Computed values

Q: What does r2SCAN molecular dynamics give for one impact of a neutral 15 eV Ar atom on p(2×1)-O/Mo(110) with O at 0.5 ML in 3-fold hollow sites (θ = 0°, aim point 0.1 Å from the topmost Mo atom, impact parameters 1.77 Å to O at 1.1 Å above the top and 1.78 Å to O at 1.1 Å above the top, T = 0 K, depth positive below the host's topmost atom and negative above) (remark: one trajectory, not a mean)?
A: The nearest-neighbor distance d_NN of the projectile at 1.3 fs is 3.56 Å, the nearest-neighbor distance d_NN of the projectile at 8.9 fs is 3.02 Å, the nearest-neighbor distance d_NN of the projectile at 16.6 fs is 2.53 Å, the nearest-neighbor distance d_NN of the projectile at 24.7 fs is 2.19 Å, the nearest-neighbor distance d_NN of the projectile at 36.3 fs is 1.74 Å and the nearest-neighbor distance d_NN of the projectile at 51.4 fs is 2.58 Å.

Q: What does r2SCAN molecular dynamics give for one impact of a neutral 25 eV Cl atom on Br-terminated Si(100)-(2×1) (one Br per dimer atom) (incident along the surface normal, aim point 0.1 Å from the topmost Si, trajectory 0.77 Å from Br (2.1 Å above the top) and 0.10 Å from a top Si, T = 0 K, depth measured down from the topmost host atom (negative above)) (remark: one trajectory, not a mean)?
A: The nearest-neighbor distance d_NN of the projectile at 0.8 fs is 3.84 Å, the nearest-neighbor distance d_NN of the projectile at 6.1 fs is 3.23 Å, the nearest-neighbor distance d_NN of the projectile at 11.5 fs is 2.62 Å, the nearest-neighbor distance d_NN of the projectile at 16.9 fs is 2.03 Å, the nearest-neighbor distance d_NN of the projectile at 22.9 fs is 1.54 Å and the nearest-neighbor distance d_NN of the projectile at 25.2 fs is 1.50 Å.

Task: estimate the r2SCAN molecular dynamics result for one impact of a neutral 25 eV Xe atom on bare Cu(111) (incident along the normal, aimed at a point 0.1 Å from the highest Cu atom, on a line that passes 0.10 Å from Cu at the top and 1.36 Å from Cu 2.1 Å below the top, slab at 0 K, depths below the host's highest atom, negative above it) (remark: one trajectory, not a mean).
Answer: nearest-neighbor distance d_NN of the projectile at 1.3 fs 4.38 Å, nearest-neighbor distance d_NN of the projectile at 11.6 fs 3.75 Å, nearest-neighbor distance d_NN of the projectile at 22.3 fs 3.10 Å, nearest-neighbor distance d_NN of the projectile at 33 fs 2.45 Å, nearest-neighbor distance d_NN of the projectile at 44.2 fs 1.86 Å and nearest-neighbor distance d_NN of the projectile at 49.4 fs 1.72 Å

Q: What does r2SCAN molecular dynamics give for one impact of a neutral 35 eV Ar atom on reconstructed a-Al2O3 surface with F (incident along the surface normal, aim point 0.1 Å from the topmost Al, trajectory 0.84 Å from F (1.3 Å above the top) and 0.10 Å from a top Al, T = 0 K, depth measured down from the topmost host atom (negative above)) (remark: one trajectory, not a mean; a learned potential made the glass)?
A: The nearest-neighbor distance d_NN of the projectile at 31.2 fs is 1.67 Å, the nearest-neighbor distance d_NN of the projectile at 46.4 fs is 2.30 Å, the nearest-neighbor distance d_NN of the projectile at 66.8 fs is 2.33 Å, the nearest-neighbor distance d_NN of the projectile at 93.5 fs is 2.54 Å, the nearest-neighbor distance d_NN of the projectile at 118.8 fs is 3.21 Å and the nearest-neighbor distance d_NN of the projectile at 142.5 fs is 3.58 Å.